Calculated properties

Task: estimate the MACE-MPA-0 (machine-learned potential) result for CoNi3Cu2Sn6 (P-3m1).
Answer: elastic modulus C44 53.47 GPa

Q: What does EAM (force field) give for tetragonal W6PtAl (P-4m2)?
A: The elastic modulus C44 is 102.6 GPa.